Computed values

Compound	Case	Theory	Remark	Quadrupole coupling C_Q of ⁷¹Ga [MHz]	Field-gradient asymmetry η
a-Ga-Zn-O (cation ratio Ga:Zn = 5:1)	Ga atom (neighbours O at 1.82, 1.82 and 1.89 Å; H at 1.58 Å; nearest metal Ga at 3.12 Å; 1.58 Å from the defect) at an O vacancy holding two H (charge +2; as one H on metal and a hydroxyl; the missing O was bonded to 3 Ga; nearest metals Ga at 1.8 Å, Ga at 2.0 Å, Ga at 2.2 Å, Ga at 3.1 Å and Zn at 3.6 Å)	LAK on r2SCAN geometries	such values missed their lab check; a learned potential made the glass	14.0	0.30